Calculated properties

The (100) surface plane of Nb<sub>2</sub>O<sub>5</sub> in Pmmn, #59 (9.5 Å thick film) was studied in DFT (PBE), where its ionization potential (IP) equals 6.3 eV. In experiments on Nb2O5 (phase not stated), the ionisation energy is 7.79 eV.
A neutral Al-on-Ge antisite in SrAlGe in P-6m2 (24-atom cell) was studied in SCAN, where its DOS near E<sub>F</sub> (about ±0.4 eV) equals 0.357 states/eV per atom.
Within PET-MAD-S 1.6+D3(BJ) (machine-learned potential), MoS<sub>4</sub>Se<sub>2</sub>W<sub>2</sub> in Cm, #8 is found to have a volume of 19 Å^3/atom.
Ge<sub>3</sub>PbSSe<sub>2</sub>Te in Pm, #6 was studied in rev-vdW-DF2, where its PbGe<sub>3</sub>SSe<sub>3</sub>–PbGe<sub>3</sub>STe<sub>3</sub> mixing energy (Pm endmembers as reference) equals 0.631 meV atom⁻¹.
The (11-20) surface plane of CLaLuO in R3m, #160 (3.6 Å thick film) was studied in DFT (PBEsol), where its surface energy σ equals 1.1 J/m².
LaAgCu in P-6m2 was studied in DFT (PBE), where its volume equals 23 Å^3/atom.
Within DFT (PBE), KAgIn2Se4 in I-4 (remark: doubtful) is found to have a static dielectric constant κ of 11.
Within RPBE, fluorite-type Al<sub>2</sub>Pt in Fm-3m, #225 is found to have a DOS near E<sub>F</sub> (about ±0.2 eV) of 0.392 states/eV per atom and a mean Fermi velocity ⟨v<sub>F</sub>⟩ of 9.946 10⁵ m/s.
Within DFT-LDA, magnesium on the silver site (MgAg) (next to 12 Ag) in Ag<sub>7</sub>Li in Fm-3m, #225 (1 out of 28) is found to have a DOS near E<sub>F</sub> (about ±0.4 eV) of 0.287 states/eV per atom.
Within DFT (PBEsol), the (11-20) surface plane of AsCd<sub>2</sub>Cl in R3m, #160 (8.8 Å thick film) is found to have a surface energy σ of 0.1 J/m².
The (100) surface plane of BiInNi<sub>2</sub> in Pmn2<sub>1</sub>, #31 (4.0 Å thick film) was studied in PW91, where its electron work function equals 3.9 eV.
Aluminum on the nickel site (AlNi) in ilmenite NiO<sub>3</sub>Ti in R-3, #148 (1 out of 8) was studied in r2SCAN+rVV10, where its net spin magnetisation per cell equals 13 Bohr magnetons and its maximum atom-resolved spin moment equals 1.583 Bohr magnetons.
Platinum on the nickel site (PtNi) (site 1 of 2) in FeNi<sub>3</sub> in I4/mmm, #139 (1 out of 24) was studied in DFT (PBEsol), where its DOS near E<sub>F</sub> (about ±0.4 eV) equals 0.976 states/eV per atom, its spin polarisation in the vicinity of the Fermi level equals -51.77 %, its net spin magnetisation per cell equals 36.09 Bohr magnetons and its maximum atom-resolved spin moment equals 2.765 Bohr magnetons.
A neutral oxygen interstitial defect (O<sub>i</sub>) in ordered CdS<sub>0.8</sub>Se<sub>0.2</sub> in R3m, #160 (30-atom cell, μ<sub>i</sub> = μ<sub>i</sub>(pure element)) was studied in RPBE (remark: doubtful: it includes the strain energy of another functional's geometry), where its ΔE<sub>f</sub> equals 0.5 eV.
Within DFT (PBEsol), a thin (100)-oriented layer of PtSi (~11 Å thick, outermost Si replaced by Al) is found to have a DOS near E<sub>F</sub> (about ±0.2 eV) of 0.447 states/eV per atom.
Within PBE+D3(BJ), a neutral tungsten monovacancy (VW) in NbS<sub>2</sub>Se<sub>2</sub>W in P3m1, #156 (24-atom supercell) is found to have an average outward displacement of the defect's nearest neighbors of 0.014 Å and a max. displacement of host atoms of 0.140 Å.
Within DFT (PBEsol), the (110) surface plane of B2 AlRh (12.7 Å thick film) is found to have an electron work function of 4.8 eV.
Within PBEsol+D3(BJ), Si2CGe in R3m is found to have a DOS near E<sub>F</sub> (about ±0.2 eV) of 0.112 states/eV per atom.
Within WC, the (001) surface plane of FeSb<sub>2</sub> in Pnnm, #58 (7.8 Å thick film) (remark: doubtful: it includes the strain energy of another functional's geometry) is found to have a surface energy σ of 1.3 J/m².
O<sub>6</sub>PbRuSr<sub>2</sub> in C2/m, #12 was studied in DFT-LDA, where its magnetic moment per atom equals 0.1 μB per atom.
C substituting for N (site 2 of 6) in Ga4ScAlN6 in Cm (1 in 18) was studied in r2SCAN meta-GGA, where its unit cell dimension a equals 11.86 Å, its lattice constant b equals 3.213 Å, its cell parameter along the c axis equals 7.663 Å, its average of the 4 shortest interatomic distances from the doping site equals 2.039 Å and its ΔV<sub>atom</sub>/V<sub>atom</sub> equals 0.762 %.
A two-dimensional (2D) nanosheet of InS was studied in HSE06@PBE, where its ionization potential (IP) equals 6.9 eV.
The (101) surface plane of NiZr<sub>2</sub> in I4/mcm, #140 (10.0 Å thick film) was studied in r2SCAN meta-GGA, where its electron work function equals 3.5 eV.
Within r2SCAN+rVV10, Cd substituting for Zn (site 2 of 2) in MgZn3Te4 in Pmm2 (1 in 12) (remark: doubtful: it includes the strain energy of another functional's geometry) is found to have a ΔE<sub>sub</sub> of 0.1 eV.